crystal & symmetry & case & theory & remark & result & experiment \\
\hline
Ta2AsP & - & (010) film, about 8 Å thick ({100} on the underlying tetragonal axes), with Bi for the outermost As & DFT (LDA) & - & average nearest-neighbor distance ⟨d$_{NN}$⟩ 2.544 Å; thickness between the outermost atoms 8.579 Å; nearest-neighbour distance from a substitution site to the rest of the slab 3.079 Å & - \\
HfZrTi$_{4}$N$_{6}$ & P$\bar{1}$ & neutral O in an interstitial position (O$_{\mathrm{i}}$), 24-atom supercell, referenced to the pure elements & DFT-PBEsol & doubtful: it relaxed to a cell whose proportions differ from the given one's by over 8% & defect formation enthalpy ΔH$_{f}$ 1.43 eV & - \\
(1 0 0)-oriented titanium dioxide-II surface & - & 4.5-Å-thick slab & DFT-PBE & - & E$_{vac}$ − E$_{CBM}$ 4.79 eV & TiO2 (phase not stated): electron affinity 4.1 eV (from conduction band minimum versus vacuum) \\
LaSiGeTaO8 & I-4m2 & - & DFT-PBEsol & - & excess enthalpy over a mechanical mixture of I$\bar{4}$m2 LaSi$_{2}$TaO$_{8}$ and I$\bar{4}$m2 LaGe$_{2}$TaO$_{8}$ 11.10 meV per atom & - \\